DFT results

* clean (110) surface of tungsten, surface W atom (bonded to 10 W, and to Cl of the adsorbate; level with the adsorbate-free surface's top heavy atom; one of 4 alike) beside reacted SiH2Cl2 (split into SiH2 (on W) and 2 × Cl (on W)), coverage 0.88 per nm²: r2SCAN+rVV10 (remark: other products may be lower) shortest W-W bond distance 2.65 Å, maximum bond distance r_max(W–W) 3.14 Å, surface–adsorbate W–Cl bond length 2.52 Å